Simulation summary

compound; symmetry; method; bulk elastic modulus [GPa]
TaSi4C5; Cm, no. 8; PET-OMat-S (machine-learned potential); 200